Be4Al5V3O16 [Pm, No. 6] by r²SCAN+U => bulk modulus 227 GPa
Mn2FeRu [I4/mmm, No. 139] by r2SCAN => bulk modulus 129 GPa
CrTiMoO6 [P-421m, No. 113] by r²SCAN+U => bulk modulus 229 GPa
Fe5OsAl2 [Immm] by r2SCAN => bulk modulus 182 GPa
LiPt2Al [P4/mmm, No. 123] by r2SCAN => bulk modulus 170 GPa
Fe2SiO5 [I41/amd] by r²SCAN+U => bulk modulus 195 GPa
CaMnIrO6 [P-31c, No. 163] by r2SCAN => bulk modulus 116 GPa
HfMnSi [Pnma, No. 62] by r2SCAN => bulk modulus 138 GPa
LiZnIn3Bi4 [P-43m, No. 215] by r²SCAN+rVV10 => bulk modulus 39 GPa
Ba5P2F4 [P3m1] by r2SCAN => bulk modulus 34 GPa
K4Mg2TiIrO6F6 [I4/mmm, No. 139] by r²SCAN+rVV10 => bulk modulus 120 GPa
FeRu2 [Cmcm] by r2SCAN => bulk modulus 253 GPa